DFT results

When A15 V3Au ((110) biaxial strain, ε = +1.6%) is calculated with r2SCAN meta-GGA, the lowest zone-center optical phonon frequency (negative if imaginary) is 76.53 cm-1.
Measurements on unstrained MgP2O6 (amorphous) find a refractive index of 1.4974 (at 546.06 nm, melt-quenched glass). We ran HSE06+BSE on MgP2O6 (P-31m) (fixed MgAs2O6 cell) and found that its E_b (lowest direct exciton) is 0.588 eV, its E_X (lowest bright state) is 5.448 eV and its n(589 nm) with excitonic effects is 1.807.
We ran MACE-MPA-0 (machine-learned potential) on Sc2BiGaO (P4/mmm) and found that its highest zone-center phonon frequency of the computed cell is 383.2 cm-1.
Experimentally, Ga2S3 (γ, F-43m) has a static permittivity of 7.5 (298 K, infrared reflectivity). We ran r2SCAN meta-GGA on hexagonal Ga2S3 (P61) and found that its static dielectric constant is 9.